First-principles data

- (100)-oriented tetragonal TbCo4B4 surface in P42/nmc, #137, B termination above a half layer of Co and TbCo2B2: r²SCAN (remark: 4f moments left out) sphere-integrated magnetic moment of the topmost cobalt atoms 1.21 μ_B
- CaFe2O(BO3)2 in R32, (10-14) surface, ending in O over Fe: r²SCAN+U sphere-integrated magnetic moment of the topmost iron atoms 3.61 μ_B
- (101)-oriented tetragonal U2O2Te surface in I4/mmm, #139, a half layer of Te termination above O: r²SCAN sphere-integrated magnetic moment of the topmost uranium atoms 2.21 μ_B
- SrMn3(PO4)3 in Imma, (011) surface, ending in half a plane of MnO4 over 2 Mn: r²SCAN+U sphere-integrated magnetic moment of the topmost manganese atoms 3.95 μ_B
- (10-11)-oriented D019 MoCo3 surface, 2 Co termination above MoCo: r²SCAN sphere-integrated magnetic moment of the topmost cobalt atoms 1.83 μ_B
- (001)-oriented monoclinic AgRu(SO4)2 surface in C2/m, #12, a half layer of Ag termination above O: r²SCAN sphere-integrated magnetic moment of the topmost ruthenium atoms 0.61 μ_B
- (20-1)-oriented monoclinic Ca2FeN2 surface in C2/m, #12, Ca termination above CaN2: r²SCAN sphere-integrated magnetic moment of the topmost iron atoms 2.66 μ_B
- ZnRuO4 in P2/c, (001) surface, ending in O over O and ZnRu: r²SCAN sphere-integrated magnetic moment of the topmost ruthenium atoms 0.50 μ_B